DFT results

Within PBEsol+DMFT, the titanium tantalum niobium nitride TiTaNb2N4 (P4mm, No. 99) (using the HfTaNb2N4 cell parameters) (remark: doubtful: differences from other cells or methods may come from unequal k-meshes, smearings or other settings) is found to have a mass enhancement factor of 1.120.